Computed values

r²SCAN predicts that Ti4VIn3 (I4/mmm) (+1% [100] uniaxial strain) has a density of electronic states g(E) within roughly 0.2 eV on either side of the Fermi level of 0.575 states/eV per atom, a strain energy Es of 0.578 meV atom⁻¹ and a uniaxial stress (+ tensile, − compressive) of 0.987 GPa.
r²SCAN predicts that ordered Ta0.5Nb0.5W (Fm-3m) has an incompressibility of 251 GPa.
GW (G0W0@PBEsol) gives ZrSiC2 (P6_3mc) a calculated bandgap energy of 1.14 eV.
HSE gives B1 vanadium monocarbide a density of electronic states g(E) within roughly 0.2 eV on either side of the Fermi level of 0.389 states/eV per atom and an average electron speed at the Fermi level of 7.142 10⁵ m/s.
PET-MAD-S 1.6+D3(BJ) (machine-learned potential) gives La2S2HF (Ama2) a transverse wave speed cT in a polycrystalline solid of 2.862 km s⁻¹ and a Debye temperature from elastic constants of 358.0 K.
GGA-PBEsol gives ordered In0.75Ga0.25P (Amm2) (biaxial ε∥ = +0.75%, (001) plane) (remark: without LO-TO splitting) a top zone-centre optical mode of 336 1/cm.
GGA-PBEsol predicts that LuPd5Al4 (P4/mmm) has an atomic volume of 15.0 Å3/atom.
PBEsol+SOC gives Mg2VO3 (Immm) (-2% [010] uniaxial strain) a maximum site-projected spin moment of 2.316 μB and a maximum absolute site-resolved orbital moment m_orb of 0.030 μB.
r²SCAN predicts that Np2Ni2In (P4/mbm) (remark: not the ground state) has a net spin moment of 1.48 Bohr magnetons per atom.
PET-OMat-S (machine-learned potential) gives LaNiGa3 (I4mm) (-0.75% [001] uniaxial strain) an atomic volume of 19.0 Å3/atom.
GW (G0W0@r2SCAN) gives C5H5Br2N (Pca2_1) (under 1.5 GPa) a calculated bandgap energy of 4.95 eV.
r2SCAN+D4 gives Kr (krypton) (P6_3/mmc) a directionally averaged hole effective mass (harmonic mean) of 2.237 m₀.
MACE-MPA-0 (machine-learned potential) predicts that Y4AlSb5 (I4/m) has a Voigt–Reuss–Hill shear modulus of 25.27 GPa, a modulus of elasticity (Hill average) of 64.65 GPa, an elastic stiffness coefficient c11 of 95.59 GPa, an elastic stiffness coefficient c12 of 31.07 GPa, an elastic stiffness coefficient c13 of 15.74 GPa and an elastic stiffness coefficient c33 of 123.3 GPa.
r²SCAN predicts that Co3PdPt2 (Amm2) has a density of electronic states g(E) within roughly 0.2 eV on either side of the Fermi level of 0.657 states/eV per atom, a near-EF spin polarization of -61.19 % and a maximum site-projected spin moment of 2.186 μB.
HSE06+BSE predicts that thortveitite-type magnesium diarsenate (+2% [010] uniaxial strain) has an EB of the lowest-lying direct exciton of 0.758 eV, a lowest bright exciton energy of 4.582 eV, a strong-absorption onset (α = 10 μm⁻¹) of 4.460 eV, a reflectivity R(λ = 589 nm) of 8.658 % and a n(589 nm) of 1.834.
r²SCAN gives Ru2NiRhAl2 (P4mm) (under 5 GPa) an a-axis lattice constant of 2.869 Å, a lattice parameter c of 18.46 Å, a crystal density of 9.128 g/cm3, a mean nearest-neighbor separation of 2.511 Å and a first-shell ⟨d⟩ at the Rh site of 2.726 Å.